Computed values

Formula  System  Method  Remark  Result
vacuum-separated Hf0.5Zr0.5O2 (011) slab containing 8 cation planes and constructed from the non-centrosymmetric orthorhombic structure (space group Pca2_1)  polar axis c, Hf and Zr in alternate planes, with 3 × (O replaced by NH) on each face per 37 Å² cell  r²SCAN+rVV10  not checked against measurements; it may have no barrier to the lower form; only metastable  spacing between cation layers 1 and 2 (counted from the polarization's positive face) 1.503 Å; spacing between cation layers 2 and 3 (counted from the polarization's positive face) 1.881 Å; spacing between cation layers 3 and 4 (counted from the polarization's positive face) 1.866 Å; spacing between cation layers 4 and 5 (counted from the polarization's positive face) 1.773 Å; spacing between cation layers 5 and 6 (counted from the polarization's positive face) 1.739 Å; spacing between cation layers 6 and 7 (counted from the polarization's positive face) 1.894 Å
a free-standing (100) film of 6 cation layers cut from non-polar orthorhombic (Pbcn) ZrO2  indexed on a 5.0 × 5.6 × 5.2 Å cell, at +1.5% biaxial strain, bare  r²SCAN+rVV10  not checked against measurements; the Pbcn crystal isn't quite a minimum  spacing between cation layers 1 and 2 (counted from the surface, mean of both faces) 2.454 Å; spacing between cation layers 2 and 3 (counted from the surface, mean of both faces) 2.496 Å; spacing between cation layers 3 and 4 (counted from the surface, mean of both faces) 2.478 Å
vacuum-separated HfO2 (-101) slab containing 8 cation layers and constructed from the monoclinic structure (space group P21/c)  with 1 × (O replaced by 2 F) on each face per 35 Å² cell  r²SCAN+rVV10  not checked against measurements  spacing between cation layers 1 and 2 (counted from the surface, mean of both faces) 1.843 Å; spacing between cation layers 2 and 3 (counted from the surface, mean of both faces) 2.048 Å; spacing between cation layers 3 and 4 (counted from the surface, mean of both faces) 1.978 Å; spacing between cation layers 4 and 5 (counted from the surface, mean of both faces) 1.970 Å